First-principles data

HSE06 run on ScRhNi2 (P4/mmm) (remark: doubtful: it relaxed to a cell whose proportions differ from the given one's by over 8%) finished: net magnetic moment = 0.33 μB/atom
HSE06 run on HfTi3Zn2 (P-3m1) (remark: doubtful) finished: net magnetic moment = 0.66 μB/atom
PBEsol+U run on Fr2MoCuI6 (Fm-3m, cubic) (remark: not the ground state) finished: net magnetic moment = 0.30 μB/atom
HISS run on Co4Ni2Al3In3 (I4/mmm) finished: net magnetic moment = 0.60 μB/atom
TM run on W3Co (Pm-3n) finished: net magnetic moment = 0.38 μB/atom
vdW-DF-cx run on CdCrF6 (R-3, rhombohedral) finished: net magnetic moment = 0.25 μB/atom
PBEsol run on FeNiP (P-62m, hexagonal) finished: net magnetic moment = 0.39 μB/atom
WC run on CaNiC (P42/mmc, tetragonal), in the CaNiN lattice finished: net magnetic moment = 0.00 μB/atom
PBEsol run on YMn2Ge2 (I4/mmm, tetragonal) finished: net magnetic moment = 0.76 μB/atom
HSE06+D3(BJ) run on 1T-vanadium ditelluride finished: net magnetic moment = 0.48 μB/atom
v2-sregTM run on MnSiAl (P42/mmc, tetragonal) finished: net magnetic moment = 0.37 μB/atom
PBEsol run on Fe3Rh (Pm-3m) (remark: not the ground state) finished: net magnetic moment = 0.79 μB/atom; vs observed: Fe0.75Rh0.25 (alloy): saturation moment per atom 2.39 μB (0 K)